{"formula": "InF3(01-12) facet", "case": "ligand transfer F* + SiCl3(CH3) → Cl* + SiFCl2(CH3), which hands Cl to a top In atom (originally bonded to 6 F), 1.17 nm² surface cell", "xc": "rev-vdW-DF2//r2SCAN+rVV10", "remark": "not checked against measurements", "ΔE_ads before reaction (negative if bound) [eV]": -0.41, "energy of reaction between the separated reactants and the separated products [eV]": -0.81, "reaction energy before product desorption, relative to the separated reactants [eV]": -1.00, "desorption energy of the gaseous reaction product [eV]": 0.19}